Formula; Case; Functional; Remark; Result
gaseous SeCl(NCO); name: chloro(isocyanato)selenium; G0W0@ωB97X-D3(BJ)//ωB97X-D3(BJ); -; "binding energy of occupied level 7, counted from the highest, with levels of like energy grouped 17.1 eV; binding energy of occupied level 8, counted from the highest, with levels of like energy grouped 18.1 eV"
gaseous VO(OMe)2; name: dimethoxooxovanadium; G0W0@ωB97X-D3(BJ)//ωB97X-D3(BJ); not checked against measurements; "binding energy of occupied level 7, counted from the highest, with levels of like energy grouped 12.4 eV; binding energy of occupied level 8, counted from the highest, with levels of like energy grouped 12.8 eV; binding energy of occupied level 9, counted from the highest, with levels of like energy grouped 15.5 eV; binding energy of occupied level 10, counted from the highest, with levels of like energy grouped 15.6 eV; binding energy of occupied level 11, counted from the highest, with levels of like energy grouped 15.7 eV; binding energy of occupied level 12, counted from the highest, with levels of like energy grouped 15.8 eV"